DFT results

Within r2SCAN, a (100) slab of Au<sub>2</sub>Y<sub>5</sub> (space group C2/c) is found to have a surface energy per unit area of 1.2 J/m².